SrIn$_{2}$P$_{2}$ in P6$_{3}$/mmc, no. 194; r2SCAN; density 4.77 g/cm³; formation energy with respect to competing phases -72 meV/atom